Computed values

Cu impurity in rhodium silicide in #62 (rich limits from the elemental reference phases or the onset of spontaneous vacancy formation, neglecting secondary compound phases) was studied in r2SCAN meta-GGA (remark: this method missed its lab check; this route is in doubt), where its equilibrium Ea for Rh-vacancy-assisted diffusion from the ground-state site, Rh-rich equals 6.44 eV and its equilibrium activation energy for diffusion by the Rh vacancy mechanism, relative to its most stable site (Si-rich limit) equals 3.90 eV.
Within HSE06 on r2SCAN geometries, an O atom (bonded to 1 Ga and 2 Zn; 3.39 Å from the defect) at an O vacancy (charge +2; the missing O was bonded to 2 Ga and 1 Zn; nearest metals Ga at 1.9 Å, Ga at 2.0 Å, Zn at 2.0 Å, Zn at 3.2 Å and Ga at 3.3 Å) in amorphous Ga-Zn oxide (Ga:Zn = 2:1) (remark: such values missed their lab check; a learned potential made the glass; includes a lasting rearrangement of the glass) is found to have a ¹⁷O quadrupole coupling constant (C_Q) of 5.23 MHz.
Within r2SCAN meta-GGA, an ordered alloy with Ni substituting for 1 of 16 Mo atoms in molybdenum in #229 (charge-neutral Mo15Ni cell with Pm-3m symmetry, uniaxial tensile loading along [100], all other stress components relaxed to zero) is found to have a d(Mo–Mo) (most elongated Mo–Mo bond, tensile strain ε = 11.2%) of 3.518 angstrom, a d(Mo–Mo) (most elongated Mo–Mo bond, tensile strain ε = 12.5%) of 3.561 angstrom, a d(Mo–Mo) (most elongated Mo–Mo bond, tensile strain ε = 13.8%) of 3.599 angstrom and a d(Mo–Mo) (most elongated Mo–Mo bond, tensile strain ε = 15%) of 3.620 angstrom.
Co(CO)3(NO) adsorbed on Si-terminated CoSi2(111) precovered with 5.4 Co per nm² (1.12 nm² cell) was studied in optB88-vdW//rev-vdW-DF2 (remark: the same calculation in rev-vdW-DF2 missed its lab check on clean surfaces; an adsorbed state may be short-lived; it may split as it lands; it binds differently on the clean surface), where its ΔΔE_ads vs. clean surface (positive = weaker binding) equals -2.29 eV.
Within DD-r2SCAN, Au on Ga's site in beta-Ga2O3 in C2/m (on the Ga site with 6 O neighbours at a mean 2.00 Å, net spin 0 μB at charge +2 and 1 μB at charge +1) (remark: the host also self-traps holes; such values missed their lab check) is found to have an Eem^vert (h⁺ capture, initial q = +1) of 0.53 eV and a Franck-Condon photoionization energy for hole release from charge +2 of 3.29 eV.
An In atom (bonded to 6 O; 3.88 Å from the defect) at an O vacancy with one H 2.6 Å away (charge -1; as H on metal; the missing O was bonded to 3 In and 1 Zn; the metals nearest to the vacant site are In at 1.8 Å, Zn at 2.3 Å, In at 2.3 Å, In at 2.6 Å and Zn at 2.8 Å) in amorphous multicomponent oxide with In, Ga and Zn cations in a mole ratio of 2:1:3 was studied in LAK on r2SCAN geometries (remark: such values missed their lab check, which had only other elements; a learned potential made the glass; it may ionize in a larger cell; metals trap two of the electrons, and in HSE06 such forms are almost never as stable as charge +1), where its C_Q (e²qQ/h) of ¹¹⁵In equals 226 MHz.
The band of the umbrella of CH3 bonded to two Si (mixed with the rock of CH3 bonded to two Si; one mode per cell) at the reacting site after the step SiMe3(NMe2) → SiMe3* + NMe2* on bare (0001) facet of β-phase Si3N4 (simulation cell of 1.5 nm²) was studied in rev-vdW-DF2 (remark: not checked against measurements; the product may have lower forms), where its IR intensity per cell from the dynamic dipole normal to the surface equals 17 km/mol.
Within ωB97M-V/SMD//B3LYP-D4, SiH2(GeH3)-H + H2O2 + HF in water, oxidation at the Si-H bond (cluster model of SiGe) (stepwise oxidation mechanism, with 3 additional explicit waters, etchant as a preformed complex at 1 M) (remark: this method missed its lab check) is found to have a Gibbs free energy of the reactant complex relative to the separated reactants at 25 °C of 26.0 kJ/mol, a relative Gibbs free energy of TS1 (Si-O bond forming and 4 H transfers, 25 °C, separated reactants set to zero) of 113.7 kJ/mol, a Gibbs free energy of the intermediate (adduct) relative to the separated reactants at 25 °C of 106.7 kJ/mol, a free energy of the second transition state (formation of the H-O bond with cleavage of the Si-H and O-O bonds) with respect to the isolated reactants at 25 °C of 141.0 kJ/mol and a Gibbs free energy change from the separated reactants to the product complex at 25 °C of -396.0 kJ/mol.
the reaction Al(N(CH3)2)3* → Al(N(CH3)2)2* + N(CH3)2* on Al/Ni-terminated NiAl(110) precovered with 3.0 (Cp) per nm² (A = 1.64 nm²) was studied in r2SCAN+rVV10//rev-vdW-DF2 (remark: the same calculation in rev-vdW-DF2 missed its lab check on clean surfaces' barriers; the layer rearranges into a higher form than its reference, and a lower one may exist), where its intrinsic activation energy of the surface step, from the adsorbed reactant equals 1.52 eV and its saddle-point energy with respect to the gaseous reactant equals 0.61 eV.
An ordered monolayer of the carboxylic acid C12H24O2 (R-COOH → RCOO* + H*, R = undecyl, H* on a surface anion) on bare ZnO(10-10) in the wurtzite structure was studied in BEEF-vdW on rev-vdW-DF2 geometries (remark: not checked against measurements; a small difference, which magnifies errors), where its incremental reaction energy per added molecule (2.98 → 3.98 nm⁻², negative if exothermic) equals -1.8 eV and its incremental reaction energy per added molecule (3.98 → 4.47 nm⁻², negative if exothermic) equals -2.3 eV.
Within HSE06 hybrid DFT, HfO2/GaAs(110) interface with a nearby arsenic vacancy (7.1 Å from interface 1 toward the GaAs bulk, top (110) GaAs/HfO2 boundary, bonds to 4 Ga) (remark: one site in one model; one charge is only metastable; this method missed its lab check) is found to have a ΔQ (+3/+1) of 13.9 amu^½ Å.
An O atom (of a hydroxyl; neighbours Zn at 2.01 Å (which has 5 O), Zn at 2.15 Å (5 O), In at 2.19 Å (6 O); H at 0.965 Å; 0.96 Å from the defect) at interstitial H (charge -1; as a hydroxyl; nearest metals Zn at 2.4 Å, In at 2.5 Å, Zn at 2.8 Å, Zn at 2.8 Å and Zn at 2.9 Å) in amorphous In-Zn oxide (In:Zn = 2:1) was studied in r2SCAN meta-GGA (remark: such values missed their lab check; a learned potential made the glass; it may ionize in a larger cell; metals trap two of the electrons, and in HSE06 such forms are almost never as stable as charge +1; includes a lasting rearrangement of the glass), where its ¹⁷O quadrupole coupling constant (C_Q) equals -7.53 MHz and its asymmetry ηQ of the quadrupole coupling tensor equals 0.45.
Within DD-r2SCAN, the P-N pair (P_Si–N_O) in zircon-type hafnium silicate (lowest formation energy configuration for each q) (remark: the supercell may bias an open shell's anisotropy; not checked against measurements) is found to have a slope of defect formation energy vs. (001) biaxial tensile strain, charge state +1, Fermi level at VBM of -40 meV/%, a strain derivative of the defect formation energy for uniaxial stress along [100] (tensile strain positive), charge state +1, EF at the VBM, minimum over defect orientations of -36 meV/% and a strain coefficient of the formation energy (tension positive) for uniaxial loading along [100] with free lateral relaxation, most positive over orientations, charge +1, Fermi level at EV of -2 meV/%.
Zn2SnO4 (P4122) with 25% of the Sn sites occupied by Sb (3.1×10²¹ cm⁻³) (non-SOC calculation, ordered array of neutral impurities, host at its undoped r2SCAN lattice constants) was studied in HSE06 on r2SCAN geometries (remark: this method missed its lab check), where its shift of the absorption onset to higher energy on filling the rigid bands of the undoped host with as many electrons equals 1.940 eV, its m*_opt (undoped host, rigid bands, same electron concentration) equals 0.567 m₀ and its unscreened ħω_p (undoped host, rigid bands, same electron concentration) equals 2.74 eV.
An O atom (bonded to 3 In and 1 Zn at 2.04 to 2.21 Å) in amorphous multicomponent oxide with In, Ga and Zn cations in a mole ratio of 5:1:3 (defect-free, melt-quenched sample 5) was studied in r2SCAN meta-GGA (remark: such values missed their lab check; a learned potential made the glass), where its ¹⁷O quadrupole coupling constant (C_Q) equals 2.13 MHz and its asymmetry ηQ of the quadrupole coupling tensor equals 0.54.
The Mn-Li pair (Mn_Ga–Li_Ga) in wurtzite gallium nitride in #186 (charge -2, Cs symmetry, local vibrational mode: the highest of 8, mostly of atoms other than the defect's Li) was studied in HSE06 at r2SCAN's lattice (remark: may lie within the host's longitudinal optical band), where its harmonic frequency equals 756 cm⁻¹.
Within HSE06-D3(BJ) on r2SCAN+rVV10 geometries, an antiparallel bilayer of MgBr2 on HfSe2 halfway between AbC AcB and AbC BaC stacking (stacking written from the bottom layer up, anion sites capitalized, lattice mismatch fully accommodated by strain) (remark: not checked against measurements) is found to have a ΔV (top vacuum − bottom vacuum) of 72.6 mV.
Within LC-ωPBE-D3(BJ)/SMD//B3LYP-D4, HF2⁻-mediated Si–Ge bond breaking with NH4⁺ participation in the SiGe model compound Si(OH)3-GeH3 in water (associative mechanism, 3 additional explicit waters, preformed etchant complex at 1 mol/L) (remark: this method missed its lab check; the change with temperature is unreliable; ωB97M-V's barriers for Ge and SiGe are far above those from measured etch rates) is found to have a log10 of the pseudo-first-order Eyring rate constant per bond in s⁻¹ at 80 °C and 1 mol/L preassociated etchant of 2.3.
An O atom (bonded to 4 Zn; 3.23 Å from the defect) at an O vacancy (charge 0; the missing O was bonded to 1 In and 3 Zn; nearest metals In at 1.7 Å, Zn at 1.8 Å, Zn at 2.1 Å, Zn at 2.5 Å and In at 3.3 Å) in amorphous oxide of In and Zn in the atomic ratio 1:3 was studied in LAK on r2SCAN geometries (remark: such values missed their lab check; a learned potential made the glass; it may ionize in a larger cell), where its ¹⁷O quadrupole coupling constant (C_Q) equals 2.25 MHz.
Within LAK on r2SCAN geometries, an H atom (neighbours Ga at 1.54 Å (which has 3 O); nearest O at 2.24 and 2.62 Å) at an O vacancy with one H 3.0 Å away (charge 0; as H on metal; the missing O was bonded to 2 Ga and 1 Zn; the metals nearest to the vacant site are Zn at 2.1 Å, In at 2.1 Å, In at 2.5 Å, Ga at 3.2 Å and Ga at 3.6 Å) in amorphous multicomponent oxide with In, Ga and Zn cations in a mole ratio of 2:3:1 (remark: a learned potential made the glass; this form is never the stable one in HSE06) is found to have a s-like net spin within the atom's PAW radius of 0.002 electrons.
Within RPBE ΔSCF on r2SCAN+rVV10 geometries, a Si atom (in SiH; bonded to H, and to 4 Ta of the surface) of the adsorbed product of the step SiH3* → SiH2* + H* (earlier: SiH4 dissociates at its bond to H) on uncovered (110) face of tantalum (coverage = 0.81/nm2) (remark: its lab check passed, but had no case like this; the product may have lower forms) is found to have a Si 2p3/2 binding energy (referenced to the Fermi level, calibrated to one measured line) of 98.86 eV.
Within optB88-vdW//rev-vdW-DF2, Si3H8* → SiH3SiH2* + SiH3* on F-precovered, Si-terminated Mo3Si(110) (14.8 F/nm²) (A = 1.35 nm²) (remark: the same calculation in rev-vdW-DF2 missed its lab check on clean surfaces' barriers; the surface itself rearranges; the layer rearranges into a lower form than its reference; it may split as it lands; the layer has a lower arrangement that the search missed; counts from the reactant's rearranged layer; the top may be too high, as its layer is in a higher form than the reactant's; may include a further rebuilding of the surface; the barrier may be too low, as DFT didn't follow the whole path; an earlier saddle may be higher) is found to have an intrinsic activation energy of the surface step, from the adsorbed reactant of 3.21 eV.
Within r2SCAN meta-GGA, an In atom (bonded to 5 O; to 6 O without the defect; 3.01 Å from the defect) at an O vacancy (charge 0; the missing O was bonded to 2 In and 1 Zn; nearest metals Zn at 1.7 Å, In at 2.1 Å, In at 2.5 Å, Zn at 2.7 Å and In at 3.0 Å) in amorphous oxide of In and Zn in the atomic ratio 5:1 (remark: not checked against measurements; a learned potential made the glass; it may ionize in a larger cell; with the core hole its sign may differ) is found to have an initial-state contribution to the In 1s binding energy shift from the average over In atoms in the defect-free film of 0.01 eV and an initial-state ΔBE(In 1s) vs. the same atom without the defect of 0.19 eV.
Within r2SCAN meta-GGA, near-interfacial O_i defect in an a-HfO2/a-In3GaZn2O8 stack (interface 2, 0.3 Å into a-In3GaZn2O8, bonds to 1 Hf + 1 In + 1 O (q = 0) and to 2 Hf + 1 In (q = -2)) (remark: one site in one model; shallow levels aren't counted) is found to have a most stable charge state over the full EF range of the a-In3GaZn2O8 bandgap of 0.00 e.
Within DFT (PBEsol), Cu substituting for Al at the coincidence interface of Al3Sc(111) with Si-terminated 3C-SiC(111) (one solute atom per 1.16 nm², matched at 4:13 surface cells, rotated by 13.9°, SiC strained by 4.1% and 4.1%) (remark: the same calculation in r2SCAN missed its lab check; an idealized interface, with no sites tried inside the SiC; the conductor would break within itself first) is found to have a solute-induced change in the work of separation per solute atom in the Rice-Wang model, solute on the Al3Sc side after fracture (negative = embrittling) of 0.43 eV.
Zr impurity in iridium oxide in #136 (rich limits from the elemental reference phases or the onset of spontaneous vacancy formation, neglecting secondary compound phases) was studied in PBEsol on r2SCAN geometries (remark: the same calculation in r2SCAN missed its lab check; this route is in doubt), where its equilibrium Ea for Ir-vacancy-assisted diffusion from the ground-state site, Ir-rich equals 7.62 eV and its equilibrium activation energy for diffusion by the Ir vacancy mechanism, relative to its most stable site (O-rich limit) equals 4.97 eV.
A Ga atom (bonded to 4 O at 1.84 to 1.88 Å) in amorphous oxide of In and Ga in the atomic ratio 1:2 (defect-free, melt-quenched sample 5) was studied in HSE06 on r2SCAN geometries (remark: such values missed their lab check; a learned potential made the glass; the sign means little, as η is near 1), where its nuclear quadrupole coupling constant C_Q of ⁷¹Ga equals 14.5 MHz.
Within HSE06 ΔSCF on r2SCAN+rVV10 geometries, a Ga atom (bonded to 3 C, and to Ge of the surface) of intact adsorbed GaEt3 on bare Ge(100), with buckled dimers (p(2×2)) (coverage 0.78 per nm²) (remark: its lab check passed, but had no case like this; its calibration, in a metal, may not carry over; at best metastable, as a reacted form is lower) is found to have a BE(Ga 2p3/2) relative to E_vac of the surface prior to adsorption (single-line experimental calibration) of 1120.41 eV.
Within r2SCAN meta-GGA, the complex of an interstitial N atom and a substitutional S_Ru defect in ruthenium in #194 (96-site supercell, pair distance 2.53 Å, no shared host neighbors, N coordinated to 5 Ru) (remark: not checked against measurements; the interaction reaches far, so further shells and periodic images may matter) is found to have a binding energy Eb (positive values indicate an attractive interaction) of 0.986 eV.
Within harmonic transition-state theory on RPBE//rev-vdW-DF2, the reaction Hf(CH3O)(MeCp)2(CH3)(NH2)* → Hf(CH3O)(MeCp)2(CH3)* + NH2* on Hf/N-terminated HfN(100) is found to have a log10 of the rate constant of the forward reaction in s⁻¹ at 200 °C of 3.5, a log10 of the rate constant of the forward reaction in s⁻¹ at 300 °C of 5.1, a log10 of the rate constant of the forward reaction in s⁻¹ at 400 °C of 6.2 and a log10(k_rev/s⁻¹) at 300 °C, per site at unit coverages of 4.1.
Hg on the Ga site (Hg_Ga) in CuAu-I ordered GaInAs2 (In and Ga in alternate (001) planes (the real alloy is mostly random), charge -1, atom: Ga with 4 As at 2.42 to 2.49 Å, 4.2 Å from the defect) was studied in HSE06 ΔSCF on r2SCAN geometries (remark: such values missed their lab check, which had only other elements; one k-point can split like atoms by about 0.3 eV), where its Ga 2p core-electron binding energy shift (ΔCEBE) relative to the pristine lattice equals -0.29 eV.
Within PBEsol with a finer k-mesh on r2SCAN+rVV10 geometries, a shorted MFM stack of VN(110)/o-Hf0.5Zr0.5O2(001) (Pca21)/VN(110) (8 cation planes thick, ordered alloy, rock-salt VN strained to fit the film, single domain, polarization counted from cubic fluorite) (remark: the same calculation in r2SCAN+rVV10 missed its lab check; the electrode is strained by up to 6.4%; an electrode reconstructed; an interface reacted; includes any change in the interface's bonding) is found to have an electron barrier with polarization pointing away from the electrode minus that with it pointing toward the electrode of 0.10 eV.